First-principles data

Crystal	Symmetry	Case	Functional	Remark	Conduction-band effective mass [m0]
lithium ytterbium telluride (LiYbTe<sub>2</sub>)	R-3m	-	GGA-PBEsol	-	0.35
gold aluminum titanium selenide (AuAlTiSe<sub>4</sub>)	I-4	keeping the AgAlTiSe<sub>4</sub> lattice	GGA-PBEsol	-	0.58
sodium calcium cobalt hydride (NaCaCoH<sub>6</sub>)	F-43m	keeping the NaSrCoH<sub>6</sub> lattice	GGA-PBEsol	-	0.69
C<sub>2</sub>Cl<sub>4</sub>N<sub>3</sub>P	Cmcm	ε_[001] = -3%, uniaxial	rVV10	doubtful	2.95
C<sub>6</sub>H<sub>4</sub>BBrO<sub>2</sub>	C2/c	(001) in-plane biaxial strain of -2.25%, no out-of-plane cell relaxation	HSE06+D3	-	1.38
C24H16F4I2N2	P-1	+2.4% uniaxial strain along [010], other dimensions held	r²SCAN+D3(BJ)	doubtful	6.53
NiN<sub>4</sub>H<sub>6</sub>O<sub>4</sub>	C2/m	pressurized to 4 GPa	rev-vdW-DF2	doubtful	1.62
tin platinum selenide (SnPtSe<sub>4</sub>)	Imma	-	SCAN	doubtful	0.43
Zn3SiGe2C3S3	P31c	-	r²SCAN	doubtful	0.34
GaAl<sub>3</sub>Ge<sub>4</sub>Se<sub>4</sub>	R-3m	-	r²SCAN+D3(BJ)	-	0.40
lithium thiogallate	I-42d	-	GGA-PBEsol	-	0.33
cesium sodium antimonide (CsNa<sub>2</sub>Sb)	Fm-3m	-	HSEsol	-	0.28